DFT results

With r2SCAN + T-matrix and Boltzmann transport, we obtain for Ba on the Si site (BaSi) in 4H-CSi (4H structure, k site of the Si sublattice, defect charge -2, 1e20 defects per cm³, phonon-carrier scattering excluded) (remark: this method missed its lab check on dopants that give free carriers; the defect's scattering is probably a little low) a phonon thermal conductivity normal to the c-axis at room temperature of 130 W m⁻¹ K⁻¹ and a lattice thermal conductivity along the c axis at room temperature of 116 W m⁻¹ K⁻¹.